Within r²SCAN, MgCd4ZnTe6 (Cm) (+1% biaxial strain in the (001) plane, other dimensions held) is found to have an average distance from each atom to its closest neighbor of 2.786 Å, a minimum first-shell coordination distance d_min of Zn of 2.676 Å and a d_max from Zn to its first coordination shell of 2.731 Å. Within rev-vdW-DF2, orthorhombic ordered CrCl₁.₅I₁.₅ (No. 38) (on the lattice of Ti2Cl3I3) is found to have an average distance from each atom to its closest neighbor of 2.483 Å and an average Cr-site bond length (8 nearest neighbors) of 2.637 Å. Within PBE, a sheet of Al2SeS (-2% biaxial strain in its plane) is found to have an average distance from each atom to its closest neighbor of 2.378 Å, a separation of the outermost nuclei along the surface normal of 4.895 Å, a minimum first-shell coordination distance d_min of Al of 2.333 Å and a d_max from Al to its first coordination shell of 2.595 Å. Within r²SCAN, orthorhombic AlIn₃N₆Sc₂ (No. 69) (+0.75% shear strain between [010] and [001]) is found to have an average distance from each atom to its closest neighbor of 2.191 Å, a minimum first-shell coordination distance d_min of In of 2.259 Å and a d_max from In to its first coordination shell of 2.283 Å. hexagonal Cd₂GaInO₅ (No. 194) (on the lattice of Zn2InGaO5) was studied in PBE, where its average distance from each atom to its closest neighbor equals 2.001 Å and its average Cd-site bond length (4 nearest neighbors) equals 2.084 Å. rhombohedral ordered TiS₁.₇₅Se₀.₂₅ (No. 160) (on the lattice of Ge4S7Se) was studied in PBE, where its average distance from each atom to its closest neighbor equals 2.404 Å and its average Ti-site bond length (6 nearest neighbors) equals 2.462 Å. hexagonal Co₃Ge₂SiZr₃ (No. 174) (on the lattice of Ti3Co3Ge2Si) was studied in PBEsol, where its average distance from each atom to its closest neighbor equals 2.416 Å and its average Zr-site bond length (7 nearest neighbors) equals 2.631 Å. WMoCo6 (P-6m2) (+1.8% shear strain between [1-100] and [0001]) was studied in PBEsol, where its average distance from each atom to its closest neighbor equals 2.454 Å, its minimum first-shell coordination distance d_min of W equals 2.495 Å and its d_max from W to its first coordination shell equals 2.537 Å. Within PBE, a two-dimensional (2D) nanosheet of Ag₂Ga₂SSeTe₂ (on the lattice of In2Ga2SeSTe2) is found to have an average distance from each atom to its closest neighbor of 2.411 Å, a separation of the outermost nuclei along the surface normal of 4.090 Å and an average Ag-site bond length (4 nearest neighbors) of 2.681 Å. orthorhombic CdSSeZn (No. 25) (+2% biaxial strain in the (010) plane, other dimensions held) was studied in PBE, where its average distance from each atom to its closest neighbor equals 2.498 Å, its minimum first-shell coordination distance d_min of Se equals 2.512 Å and its d_max from Se to its first coordination shell equals 2.689 Å. Within PBE, Mn3Ni3Sn2 (Pm) (+2.4% uniaxial strain along [100], other dimensions held) is found to have an average distance from each atom to its closest neighbor of 2.567 Å, a minimum first-shell coordination distance d_min of Mn of 2.497 Å and a d_max from Mn to its first coordination shell of 3.066 Å. Within PBE, tetragonal BaO₆SrTi₂ (No. 123) (-3% biaxial strain in the (110) plane, other dimensions held) is found to have an average distance from each atom to its closest neighbor of 2.097 Å, a minimum first-shell coordination distance d_min of O of 1.898 Å and a d_max from O to its first coordination shell of 1.968 Å. Within PBE, trigonal Ag₅F₆Li (No. 164) (-3% biaxial strain in the (0001) plane, other dimensions held) is found to have an average distance from each atom to its closest neighbor of 2.359 Å, a minimum first-shell coordination distance d_min of Ag of 2.459 Å and a d_max from Ag to its first coordination shell of 2.489 Å. Within r²SCAN, V2Nb3Ta2C7 (R3m) (-3% uniaxial strain along [0001], other dimensions held) is found to have an average distance from each atom to its closest neighbor of 2.158 Å, a minimum first-shell coordination distance d_min of Nb of 2.179 Å and a d_max from Nb to its first coordination shell of 2.230 Å. tetragonal CoNa₅O₂S (No. 123) (-1.5% biaxial strain in the (001) plane, other dimensions held) was studied in PBE, where its average distance from each atom to its closest neighbor equals 2.192 Å, its minimum first-shell coordination distance d_min of Na equals 2.268 Å and its d_max from Na to its first coordination shell equals 2.295 Å. Within PBE, MnP-type WP (Pnma) (+1% uniaxial strain along [100], other dimensions held) is found to have an average distance from each atom to its closest neighbor of 2.482 Å, a minimum first-shell coordination distance d_min of W of 2.482 Å and a d_max from W to its first coordination shell of 2.568 Å.